Calculations on rhombohedral ordered Ge₀.₇₅Si₀.₂₅ (R3m, no. 160) (biaxially strained by -3% in the (101̄0) plane) with PBE yield a V/N of 22.0 Å^3/atom.

With MACE-MPA-0 (machine-learned potential), we obtain for Fe7CoNi6 (P4/mmm) (-2.4% uniaxial strain along [001]) a V/N of 11.4 Å^3/atom.